First-principles data

HSE06 on r2SCAN+rVV10 geometries run on Pb-substituted perovskite BaTiO₃ (6 Pb on Ba sites per 8 formula units), 1 SQS cell, stress = 0 (remark: not checked against measurements) finished: formation energy relative to 0.25 perovskite BaTiO₃ + 0.75 perovskite PbTiO₃ = 23.3 meV per formula unit